Relaxed structures from a DFT study of interstitial Cu at the Cd core of the Frank partial of interstitial type in CdTe (F-43m)

They can include metastable forms and reference structures, such as a clean host or a free molecule. Learned potentials proposed many of the starting structures, and made any amorphous part.

The defect in the dipole's cell (Cd312CuTe312, charge +3), relaxed in r2SCAN:
625
Lattice="24.1519 -24.6526 0.0031 23.9229 24.6526 -0.1369 0 0 18.5481" pbc="T T T"
Cd 41.649 2.241 -0.114
Te 33.548 3.436 -0.071
Te 41.385 5.035 -0.127
Te 19.863 7.139 -0.057
Te 28.037 7.1 -0.074
Cd 22.583 8.013 -0.068
Cd 30.694 8.137 -0.085
Cd 38.503 9.346 -0.096
Te 22.677 10.864 -0.088
Te 30.763 10.996 -0.104
Te 14.634 11.649 -0.053
Cd 25.368 11.791 -0.094
Cd 17.414 12.174 -0.07
Cd 33.291 12.34 -0.107
Te 25.426 14.632 -0.112
Te 17.398 15.011 -0.09
Cd 28.086 15.63 -0.115
Te 28.088 18.465 -0.128
Cd 25.495 -22.228 0.015
Te 25.283 -19.409 -0.016
Cd 20.079 -18.515 0.012
Cd 27.927 -18.432 -0.02
Te 20.008 -15.714 -0.004
Te 27.922 -15.614 -0.02
Cd 30.615 -14.764 -0.017
Cd 22.65 -14.654 -0.015
Te 14.687 -12.49 0.027
Te 30.625 -11.944 -0.025
Te 22.641 -11.826 -0.018
Cd 33.393 -11.359 -0.027
Cd 17.265 -11.236 0.004
Cd 25.312 -10.843 -0.025
Te 9.512 -9.482 0.016
Te 33.353 -8.494 -0.037
Te 17.366 -8.4 0
Cd 12.054 -8.15 0.038
Te 25.352 -8.002 -0.03
Cd 36.13 -8.007 -0.038
Cd 19.944 -7.154 -0.016
Cd 28.051 -7.099 -0.034
Cd 6.78 -5.11 0.026
Te 36.083 -5.104 -0.024
Te 19.972 -4.297 -0.018
Te 28.127 -4.241 -0.039
Cd 30.864 -3.44 -0.032
Cd 22.642 -3.301 -0.028
Te 6.728 -2.291 0.009
Cd 4.072 -1.398 -0.003
Te 30.909 -0.527 -0.039
Te 22.627 -0.445 -0.035
Cd 17.054 0.317 -0.025
Cd 25.339 0.467 -0.031
Te 17.013 3.329 0.025
Te 25.303 3.318 -0.048
Cd 19.737 4.256 -0.03
Cd 28.006 4.252 -0.039
Cd 35.848 5.188 0.023
Te 11.853 8.565 0.028
Cd 14.691 8.772 -0.03
Te 12.227 -5.329 0.061
Cd 33.48 0.597 0.283
Cd 11.818 5.805 0.302
Cd 37.939 2.132 0.703
Te 8.086 1.558 2.018
Te 43.126 -2.367 2.135
Cd 40.523 -1.416 2.116
Cd 13.675 -1.03 2.1
Te 40.241 -5.796 2.18
Cd 43.007 -5.184 2.183
Te 16.011 -4.675 2.243
Cd 8.07 -1.239 2.236
Te 35.054 -0.786 2.247
Te 40.285 1.375 2.187
Cd 5.389 2.394 2.201
Cd 45.498 2.39 2.161
Te 12.854 4.117 2.241
Te 37.396 4.428 2.233
Cd 39.917 5.768 2.17
Te 32.102 7.222 2.23
Cd 26.656 8.026 2.247
Cd 34.557 8.71 2.217
Te 26.732 10.871 2.225
Te 18.644 11.075 2.249
Te 34.694 11.539 2.211
Cd 21.375 11.854 2.234
Cd 29.391 11.903 2.218
Te 21.421 14.693 2.214
Te 29.463 14.75 2.202
Cd 24.112 15.593 2.206
Cd 16.09 16.024 2.218
Cd 32.052 15.957 2.209
Te 24.119 18.428 2.189
Cd 26.773 19.412 2.19
Cd 24.152 23.221 2.177
Te 24.197 -23.263 2.284
Te 21.386 -19.453 2.318
Te 29.198 -19.447 2.282
Cd 24.02 -18.419 2.307
Te 16.02 -16.08 2.324
Te 31.92 -15.747 2.289
Te 23.965 -15.597 2.305
Cd 18.62 -14.892 2.32
Cd 26.626 -14.625 2.294
Te 34.686 -12.347 2.314
Te 18.662 -12.068 2.314
Te 26.639 -11.796 2.295
Cd 21.277 -10.919 2.301
Cd 29.34 -10.921 2.291
Te 37.434 -9.054 2.275
Te 21.32 -8.076 2.297
Te 29.378 -8.079 2.285
Cd 15.95 -7.527 2.288
Cd 32.127 -7.353 2.28
Cd 23.988 -7.076 2.29
Te 8.235 -5.868 2.321
Te 32.176 -4.463 2.283
Te 24.041 -4.226 2.281
Cd 34.945 -3.809 2.285
Cd 18.564 -3.39 2.301
Cd 26.74 -3.31 2.28
Te 2.857 -2.404 2.33
Te 18.509 -0.506 2.298
Te 26.775 -0.454 2.276
Cd 29.488 0.442 2.295
Cd 21.207 0.476 2.278
Te 21.162 3.336 2.285
Te 29.447 3.308 2.262
Cd 23.892 4.232 2.275
Cd 32.107 4.346 2.28
Cd 15.642 4.59 2.267
Cd 7.696 6.096 2.284
Te 23.959 7.082 2.252
Te 15.835 7.512 2.277
Cd 18.587 8.214 2.262
Cd 13.342 12.722 2.27
Cd 13.29 -11.728 2.356
Te 13.431 -8.901 2.374
Cd 10.806 -4.596 2.377
Cd 10.534 9.476 2.38
Te 10.88 -1.76 2.471
Cd 37.171 0.137 4.007
Te 39.026 -2.04 4.408
Cd 38.916 -4.848 4.501
Cd 44.398 -1.432 4.468
Cd 33.636 0.377 4.547
Te 3.994 1.441 4.49
Te 44.241 1.377 4.464
Cd 8.992 2.365 4.542
Te 41.366 5.079 4.49
Cd 11.779 5.478 4.453
Te 35.996 7.873 4.496
Cd 38.507 9.287 4.503
Te 30.767 10.994 4.537
Cd 25.372 11.8 4.541
Cd 33.305 12.321 4.543
Te 25.436 14.642 4.522
Te 17.372 15 4.537
Cd 28.096 15.644 4.518
Cd 20.123 15.684 4.528
Te 20.135 18.511 4.503
Te 28.117 18.483 4.499
Cd 22.822 19.404 4.502
Te 22.865 22.237 4.481
Cd 25.497 -22.248 4.566
Te 25.3 -19.422 4.612
Cd 20.072 -18.522 4.635
Cd 27.941 -18.441 4.601
Te 20.009 -15.716 4.635
Te 27.92 -15.621 4.605
Cd 30.607 -14.763 4.588
Cd 22.644 -14.647 4.623
Te 14.706 -12.538 4.648
Te 30.627 -11.941 4.605
Te 22.637 -11.82 4.623
Cd 33.387 -11.317 4.628
Cd 17.259 -11.222 4.62
Cd 25.308 -10.845 4.615
Te 33.358 -8.465 4.603
Te 17.347 -8.382 4.604
Te 25.347 -8.004 4.61
Cd 36.135 -7.956 4.585
Cd 19.938 -7.17 4.614
Cd 28.047 -7.106 4.605
Cd 6.808 -5.073 4.614
Te 36.088 -5.056 4.594
Te 19.98 -4.312 4.599
Te 28.112 -4.251 4.599
Cd 14.697 -3.931 4.637
Cd 30.839 -3.42 4.595
Cd 22.648 -3.303 4.595
Te 6.842 -2.244 4.579
Cd 4.164 -1.376 4.622
Te 30.915 -0.528 4.606
Te 22.637 -0.447 4.586
Cd 17.105 0.413 4.624
Cd 25.348 0.466 4.589
Cd 41.603 2.293 4.559
Te 25.318 3.317 4.587
Te 33.546 3.33 4.572
Te 16.965 3.368 4.585
Cd 28.028 4.242 4.581
Cd 19.717 4.254 4.594
Cd 35.85 5.033 4.604
Te 8.971 5.17 4.608
Te 19.861 7.136 4.581
Te 28.05 7.094 4.559
Cd 22.583 8.011 4.57
Cd 30.709 8.135 4.555
Te 11.837 8.324 4.632
Cd 14.645 8.736 4.581
Te 22.683 10.863 4.552
Te 14.599 11.607 4.59
Cd 17.378 12.159 4.559
Te 9.517 -9.497 4.669
Cd 12.032 -8.11 4.694
Te 14.591 -1.076 4.688
Te 12.144 -5.281 4.763
Te 11.732 1.769 4.95
Cd 11.56 -1.09 5.096
Cd 37.73 2.012 5.8
Cd 40.515 -1.381 6.694
Te 40.235 -5.805 6.818
Cd 42.996 -5.173 6.82
Te 43.114 -2.359 6.787
Te 7.689 1.397 6.801
Cd 45.513 2.364 6.778
Cd 39.969 5.811 6.809
Cd 34.595 8.641 6.832
Te 34.713 11.48 6.846
Cd 29.385 11.903 6.85
Te 21.418 14.697 6.845
Te 29.455 14.749 6.838
Cd 24.111 15.597 6.836
Cd 32.033 15.972 6.837
Te 24.129 18.433 6.814
Cd 26.787 19.42 6.811
Cd 24.157 23.239 6.78
Te 24.239 -23.242 6.901
Te 21.389 -19.47 6.94
Te 29.201 -19.396 6.932
Cd 24.018 -18.43 6.923
Te 31.904 -15.704 6.92
Te 23.966 -15.608 6.935
Cd 18.619 -14.865 6.941
Cd 26.631 -14.646 6.929
Te 34.69 -12.391 6.923
Te 18.648 -12.044 6.946
Te 26.631 -11.815 6.93
Cd 29.331 -10.951 6.927
Cd 21.27 -10.913 6.94
Te 37.423 -9.049 6.9
Te 21.309 -8.071 6.936
Te 29.358 -8.109 6.923
Cd 32.099 -7.378 6.923
Cd 23.98 -7.074 6.926
Te 16.097 -4.752 6.936
Te 32.128 -4.5 6.911
Te 24.021 -4.225 6.92
Cd 34.901 -3.878 6.932
Cd 18.61 -3.379 6.918
Cd 26.72 -3.314 6.912
Te 2.868 -2.392 6.918
Te 34.891 -0.905 6.934
Te 18.551 -0.503 6.918
Te 26.754 -0.458 6.911
Cd 29.468 0.438 6.907
Cd 21.235 0.479 6.903
Te 40.334 1.404 6.9
Cd 5.092 2.449 6.871
Te 21.154 3.339 6.91
Te 29.442 3.301 6.901
Cd 23.883 4.231 6.897
Cd 32.114 4.309 6.879
Te 37.408 4.545 6.937
Cd 7.713 6.156 6.914
Te 23.962 7.08 6.886
Te 32.116 7.19 6.865
Te 15.812 7.499 6.915
Cd 26.657 8.023 6.871
Cd 18.583 8.212 6.897
Cd 10.538 9.412 6.922
Te 26.729 10.868 6.858
Te 18.637 11.071 6.875
Cd 21.37 11.856 6.866
Cd 13.335 12.729 6.908
Cd 16.081 16.017 6.851
Te 16.016 -16.044 6.97
Cd 13.3 -11.77 6.963
Te 13.447 -8.942 6.982
Cd 15.979 -7.598 6.952
Te 8.175 -5.855 6.961
Cd 8.089 -1.414 6.963
Cd 15.904 4.543 6.976
Cd 10.701 -4.518 7.094
Te 12.978 4.735 7.109
Te 10.761 -1.751 7.612
Te 12.023 2.151 7.658
Cd 37.053 -0.089 8.6
Te 14.541 -0.909 8.822
Cd 9.223 2.528 8.81
Te 39.041 -2.06 9.026
Cd 38.897 -4.879 9.134
Cd 44.423 -1.435 9.096
Cd 33.47 0.38 9.061
Te 44.247 1.379 9.115
Te 41.399 5.102 9.138
Cd 38.508 9.308 9.149
Cd 33.299 12.322 9.143
Te 20.149 18.532 9.135
Te 28.087 18.467 9.139
Cd 22.839 19.412 9.128
Te 22.891 22.247 9.106
Cd 25.493 -22.227 9.218
Cd 20.11 -18.497 9.247
Te 30.625 -11.948 9.249
Cd 33.394 -11.362 9.244
Cd 25.307 -10.851 9.247
Te 33.354 -8.5 9.232
Te 25.336 -8.012 9.245
Cd 36.128 -7.982 9.222
Cd 28.035 -7.118 9.239
Te 36.076 -5.082 9.24
Te 28.086 -4.264 9.233
Cd 14.671 -3.751 9.163
Cd 30.815 -3.454 9.221
Cd 22.637 -3.306 9.243
Te 22.619 -0.45 9.234
Cd 17.056 0.314 9.246
Cd 25.329 0.463 9.226
Te 3.959 1.425 9.223
Cd 41.619 2.323 9.232
Te 25.299 3.313 9.217
Te 33.524 3.321 9.23
Cd 28.002 4.245 9.201
Cd 19.737 4.253 9.24
Cd 35.772 5.074 9.205
Te 9.049 5.267 9.225
Te 19.862 7.137 9.215
Te 28.041 7.094 9.19
Te 35.985 7.887 9.198
Cd 22.582 8.01 9.201
Cd 30.7 8.13 9.167
Cd 14.691 8.772 9.245
Te 22.675 10.862 9.185
Te 30.765 10.989 9.164
Te 14.635 11.648 9.221
Cd 25.366 11.791 9.174
Cd 17.415 12.175 9.196
Te 25.424 14.632 9.155
Te 17.396 15.012 9.161
Cd 28.082 15.632 9.154
Cd 20.143 15.705 9.163
Te 25.277 -19.409 9.252
Cd 27.922 -18.434 9.252
Te 20.01 -15.699 9.26
Te 27.921 -15.617 9.254
Cd 30.614 -14.768 9.256
Cd 22.653 -14.65 9.251
Te 14.685 -12.52 9.301
Te 22.636 -11.824 9.256
Cd 17.257 -11.247 9.275
Te 9.517 -9.498 9.28
Te 17.361 -8.409 9.276
Cd 12.057 -8.159 9.302
Cd 19.938 -7.16 9.256
Te 12.231 -5.337 9.331
Cd 6.777 -5.106 9.293
Te 19.966 -4.302 9.256
Te 6.723 -2.287 9.279
Cd 4.067 -1.395 9.266
Te 30.817 -0.554 9.263
Te 17.013 3.327 9.297
Te 11.852 8.566 9.304
Cd 11.817 5.807 9.579
Cd 37.63 2.109 9.988
Cd 40.49 -1.321 11.283
Te 8.084 1.559 11.286
Cd 45.61 2.391 11.344
Te 40.251 -5.832 11.432
Cd 42.999 -5.157 11.447
Te 43.083 -2.328 11.41
Cd 13.678 -1.03 11.371
Cd 39.998 5.866 11.423
Te 24.122 18.424 11.448
Cd 24.15 23.208 11.438
Te 24.283 -23.271 11.534
Te 37.438 -9.052 11.533
Cd 32.106 -7.394 11.546
Te 16.009 -4.677 11.518
Te 32.106 -4.512 11.545
Cd 34.842 -3.814 11.5
Cd 8.072 -1.239 11.504
Te 34.965 -0.847 11.544
Cd 5.385 2.396 11.456
Te 29.403 3.309 11.533
Te 12.855 4.117 11.516
Cd 23.887 4.228 11.541
Cd 32.061 4.323 11.519
Cd 15.643 4.59 11.54
Te 23.957 7.078 11.521
Te 32.085 7.203 11.496
Cd 26.651 8.025 11.506
Cd 18.588 8.214 11.534
Cd 34.523 8.713 11.477
Te 26.729 10.869 11.492
Te 18.644 11.076 11.518
Te 34.687 11.537 11.477
Cd 21.374 11.857 11.506
Cd 29.387 11.902 11.48
Cd 13.34 12.72 11.542
Te 21.418 14.697 11.482
Te 29.462 14.749 11.468
Cd 24.112 15.59 11.475
Cd 16.1 15.99 11.482
Cd 32.049 15.96 11.462
Cd 26.778 19.408 11.46
Te 21.375 -19.464 11.577
Te 29.194 -19.446 11.555
Cd 24.018 -18.424 11.579
Te 16.009 -16.016 11.625
Te 31.919 -15.747 11.565
Te 23.956 -15.605 11.576
Cd 18.636 -14.877 11.581
Cd 26.621 -14.637 11.569
Te 34.685 -12.345 11.59
Te 18.658 -12.06 11.594
Te 26.628 -11.809 11.569
Cd 13.285 -11.732 11.618
Cd 21.277 -10.919 11.576
Cd 29.33 -10.943 11.565
Te 13.429 -8.905 11.644
Te 21.311 -8.079 11.574
Te 29.358 -8.104 11.559
Cd 15.948 -7.528 11.562
Cd 23.98 -7.084 11.566
Te 8.235 -5.866 11.584
Cd 10.808 -4.596 11.643
Te 24.022 -4.235 11.559
Cd 18.563 -3.392 11.576
Cd 26.72 -3.322 11.555
Te 2.858 -2.409 11.6
Te 18.508 -0.509 11.572
Te 26.726 -0.466 11.553
Cd 21.207 0.473 11.551
Cd 29.421 0.452 11.573
Te 40.21 1.46 11.586
Te 21.159 3.333 11.557
Te 37.451 4.466 11.628
Cd 7.692 6.096 11.558
Te 15.836 7.511 11.551
Te 10.882 -1.76 11.738
Cd 10.533 9.477 11.656
Te 39.261 -2.106 13.73
Cd 44.414 -1.489 13.729
Cd 33.486 0.376 13.713
Te 44.537 1.333 13.741
Cd 41.985 2.228 13.694
Cd 11.776 5.476 13.727
Cd 25.541 -22.238 13.832
Cd 36.159 -7.972 13.848
Te 36.116 -5.017 13.822
Cd 38.969 -4.923 13.769
Te 6.851 -2.248 13.849
Cd 36.614 -1.471 13.766
Te 4.027 1.439 13.764
Cd 8.978 2.363 13.817
Te 33.482 3.33 13.835
Te 41.317 5.016 13.811
Cd 35.675 5.122 13.825
Te 28.031 7.101 13.83
Te 35.943 7.924 13.798
Cd 22.584 8.009 13.842
Cd 30.687 8.138 13.813
Cd 38.474 9.315 13.8
Te 22.683 10.862 13.822
Te 30.759 10.997 13.803
Cd 25.373 11.796 13.812
Cd 17.382 12.151 13.834
Cd 33.283 12.349 13.791
Te 25.438 14.638 13.792
Te 17.378 14.993 13.813
Cd 28.099 15.639 13.789
Cd 20.126 15.69 13.796
Te 20.141 18.52 13.76
Te 28.122 18.477 13.768
Cd 22.842 19.378 13.774
Te 22.887 22.213 13.755
Te 25.295 -19.419 13.888
Cd 20.139 -18.541 13.919
Cd 27.94 -18.439 13.876
Te 19.985 -15.746 13.91
Te 27.924 -15.619 13.881
Cd 30.612 -14.756 13.864
Cd 22.633 -14.67 13.897
Te 14.687 -12.516 13.93
Te 30.636 -11.933 13.881
Te 22.627 -11.84 13.897
Cd 33.396 -11.301 13.905
Cd 17.252 -11.22 13.9
Cd 25.299 -10.859 13.889
Te 9.507 -9.475 13.931
Te 17.341 -8.381 13.882
Te 33.378 -8.444 13.879
Te 25.337 -8.018 13.886
Cd 19.934 -7.172 13.892
Cd 28.036 -7.121 13.88
Cd 6.813 -5.078 13.883
Te 19.975 -4.314 13.877
Te 28.09 -4.265 13.877
Cd 14.695 -3.926 13.91
Cd 30.815 -3.446 13.863
Cd 22.643 -3.307 13.876
Cd 4.173 -1.381 13.887
Te 22.626 -0.451 13.867
Te 30.821 -0.548 13.885
Cd 17.105 0.414 13.898
Cd 25.334 0.463 13.877
Cd 38.906 3.061 13.868
Te 25.298 3.313 13.864
Te 16.967 3.368 13.859
Cd 19.719 4.254 13.868
Cd 27.996 4.254 13.851
Te 8.968 5.169 13.881
Te 19.862 7.137 13.855
Te 11.837 8.323 13.907
Cd 14.644 8.735 13.855
Te 14.601 11.608 13.862
Cd 12.03 -8.103 13.96
Te 12.142 -5.275 14.033
Te 14.588 -1.07 13.961
Te 11.72 1.768 14.22
Cd 11.555 -1.091 14.364
Te 34.988 -0.922 16.05
Te 40.467 1.287 15.969
Te 40.261 -5.828 16.112
Te 43.159 -2.376 16.083
Te 7.685 1.395 16.083
Cd 45.651 2.386 16.123
Te 37.36 4.576 16.125
Te 32.082 7.209 16.135
Cd 34.511 8.727 16.104
Te 26.728 10.871 16.134
Te 34.681 11.549 16.11
Cd 21.372 11.853 16.137
Cd 29.386 11.903 16.125
Te 21.42 14.695 16.112
Te 29.455 14.749 16.113
Cd 24.117 15.585 16.111
Cd 16.095 15.99 16.14
Cd 32.033 15.975 16.113
Te 24.14 18.421 16.091
Cd 26.799 19.41 16.085
Cd 18.876 19.452 16.098
Cd 24.181 23.228 16.051
Te 24.343 -23.25 16.191
Te 21.388 -19.472 16.244
Te 29.2 -19.398 16.207
Cd 24.026 -18.426 16.206
Te 31.905 -15.703 16.195
Te 23.964 -15.606 16.211
Cd 18.636 -14.859 16.233
Cd 26.633 -14.642 16.203
Te 34.692 -12.386 16.199
Te 18.652 -12.042 16.219
Te 26.634 -11.812 16.205
Cd 13.286 -11.743 16.248
Cd 21.277 -10.913 16.216
Cd 29.334 -10.943 16.201
Te 37.431 -9.044 16.175
Te 21.313 -8.071 16.211
Te 29.368 -8.1 16.197
Cd 15.976 -7.589 16.229
Cd 32.11 -7.367 16.203
Cd 23.983 -7.073 16.203
Te 8.174 -5.852 16.237
Te 16.094 -4.744 16.212
Te 32.147 -4.483 16.179
Te 24.027 -4.224 16.199
Cd 34.928 -3.939 16.209
Cd 18.608 -3.376 16.196
Cd 26.726 -3.311 16.198
Te 2.891 -2.402 16.189
Cd 40.526 -1.559 16.213
Cd 8.089 -1.417 16.238
Te 18.549 -0.5 16.195
Te 26.755 -0.455 16.199
Cd 21.233 0.481 16.186
Cd 29.458 0.469 16.207
Cd 5.086 2.446 16.165
Te 21.152 3.341 16.188
Te 29.41 3.32 16.178
Cd 23.881 4.234 16.181
Cd 32.066 4.329 16.15
Cd 15.904 4.543 16.25
Cd 39.95 5.884 16.18
Cd 7.712 6.156 16.188
Te 23.959 7.082 16.162
Te 15.813 7.499 16.188
Cd 26.653 8.027 16.153
Cd 18.585 8.212 16.172
Cd 10.538 9.415 16.196
Te 18.638 11.071 16.154
Cd 13.337 12.728 16.179
Te 16.01 -15.999 16.251
Te 13.439 -8.92 16.258
Cd 10.7 -4.517 16.368
Te 12.978 4.731 16.381
Cu 38.258 2.291 16.526
Te 10.763 -1.749 16.883
Te 12.02 2.147 16.927
Cd 37.172 0.074 17.594
Te 14.538 -0.905 18.1
Cd 9.223 2.526 18.087
Cd 38.9 -4.892 18.404
Cd 14.669 -3.746 18.44
Te 38.922 -2.048 18.408
Cd 44.471 -1.443 18.401
Te 44.294 1.368 18.365
Te 35.965 7.988 18.41
Cd 20.151 15.686 18.437
Te 20.164 18.511 18.418
Cd 22.851 19.4 18.406
Te 22.929 22.234 18.379
Te 3.96 1.422 18.521
Te 9.049 5.266 18.497
